First-principles data

We ran r2SCAN on orthorhombic Na6MgCH4I8 (space group #25) and found that its D_calc is 3.42 g/cm³, its ΔE vs. competing phases is 53 meV per atom and its cohesive energy is 2.84 eV per atom. When orthorhombic Li2CsAs (space group #59) is calculated with r2SCAN+rVV10, the D_calc is 3.49 g/cm³, the ΔE vs. competing phases is -11 meV per atom and the cohesive energy is 2.49 eV per atom. When Na3SnSb2 (space group Cmmm) is calculated with r2SCAN+rVV10, the D_calc is 4.73 g/cm³, the ΔE vs. competing phases is 76 meV per atom, the cohesive energy is 2.43 eV per atom and the density of states at the Fermi energy is 0.31 per eV per atom. We ran r2SCAN+rVV10 on orthorhombic ordered SnTe0.5Se0.5 (space group #31) and found that its D_calc is 6.17 g/cm³, its ΔE vs. competing phases is 19 meV per atom and its cohesive energy is 3.37 eV per atom. We ran r2SCAN+rVV10 on orthorhombic InTeI (space group #31) and found that its D_calc is 5.22 g/cm³, its ΔE vs. competing phases is -22 meV per atom and its cohesive energy is 2.73 eV per atom. As measured, InTeI (monoclinic, P21/c) has a density of 5.07 g/cm³ (experimental density, not X-ray). We ran r2SCAN on tetragonal strontium pernitride (space group #139) and found that its D_calc is 4.15 g/cm³, its ΔE vs. competing phases is -185 meV per atom, its cohesive energy is 4.44 eV per atom and its density of states at the Fermi energy is 0.04 per eV per atom. When orthorhombic GaTeCl (space group #58) is calculated with vdW-DF3-opt2, the D_calc is 4.51 g/cm³ and the ΔE vs. competing phases is -49 meV per atom. In experiments on GaTeCl (phase not stated), the density is 4.17 g/cm³. When BaEu2SiO5 (space group I4/mcm) is calculated with r2SCAN, the D_calc is 6.92 g/cm³, the ΔE vs. competing phases is 25 meV per atom and the cohesive energy is 5.99 eV per atom. We ran PBEsol on La4Sb3 (space group I4/mmm) and found that its D_calc is 6.64 g/cm³ and its density of states at the Fermi energy is 0.72 per eV per atom. When tetragonal Al5Pt (space group #140) is calculated with r2SCAN, the D_calc is 5.44 g/cm³, the ΔE vs. competing phases is 36 meV per atom, the cohesive energy is 4.39 eV per atom and the density of states at the Fermi energy is 0.17 per eV per atom. We ran r2SCAN on half-Heusler CuMgSb (space group #216) and found that its D_calc is 5.87 g/cm³, its ΔE vs. competing phases is -64 meV per atom and its density of states at the Fermi energy is 0.11 per eV per atom. When monoclinic Ir2TaB2 (space group #9) is calculated with r2SCAN, the D_calc is 16.97 g/cm³, the cohesive energy is 7.46 eV per atom and the density of states at the Fermi energy is 0.35 per eV per atom. We ran r2SCAN+rVV10 on hexagonal ordered Sr0.5Ca0.5Cu (space group #187) and found that its D_calc is 3.73 g/cm³, its ΔE vs. competing phases is 12 meV per atom, its cohesive energy is 3.16 eV per atom and its density of states at the Fermi energy is 0.54 per eV per atom. We ran r2SCAN on tetragonal NbTa8 (space group #139) and found that its D_calc is 15.76 g/cm³, its cohesive energy is 7.79 eV per atom and its density of states at the Fermi energy is 1.30 per eV per atom. We ran r2SCAN on tetragonal Ru4TcNb4Y (space group #83) and found that its D_calc is 9.68 g/cm³, its cohesive energy is 6.43 eV per atom and its density of states at the Fermi energy is 0.647 per eV per atom. We ran r2SCAN+rVV10 on AgBiSCl2 (space group Cmcm) and found that its D_calc is 5.89 g/cm³, its ΔE vs. competing phases is -25 meV per atom and its cohesive energy is 3.09 eV per atom. When triclinic Zr4Cs8SbF21 (space group #1) is calculated with r2SCAN, the D_calc is 4.32 g/cm³ and the cohesive energy is 4.89 eV per atom. When YMg3Au4 (space group Im-3m) is calculated with PBE, the D_calc is 9.95 g/cm³, the ΔE vs. competing phases is 84 meV per atom, the cohesive energy is 3.23 eV per atom and the density of states at the Fermi energy is 0.56 per eV per atom. We ran r2SCAN on orthorhombic NiCa2As (space group #38) and found that its D_calc is 3.86 g/cm³, its cohesive energy is 3.63 eV per atom and its density of states at the Fermi energy is 0.587 per eV per atom. When cubic TcNbTe (space group #216) is calculated with r2SCAN, the D_calc is 8.86 g/cm³, the ΔE vs. competing phases is 174 meV per atom and the cohesive energy is 5.24 eV per atom. We ran HSE06 on rhombohedral Ba3SiO (space group #148) and found that its D_calc is 4.48 g/cm³ and its ΔE vs. competing phases is 236 meV per atom. We ran r2SCAN on trigonal CdBaLi2P2 (space group #156) and found that its D_calc is 4.23 g/cm³, its ΔE vs. competing phases is -9 meV per atom and its cohesive energy is 3.06 eV per atom. We ran r2SCAN+rVV10 on Si2(CN2)N2 (space group Aea2) and found that its D_calc is 2.25 g/cm³, its ΔE vs. competing phases is 101 meV per atom and its cohesive energy is 6.02 eV per atom. We ran r2SCAN on tetragonal Pt5SiSb (space group #123) and found that its D_calc is 16.55 g/cm³, its cohesive energy is 5.53 eV per atom and its density of states at the Fermi energy is 0.43 per eV per atom.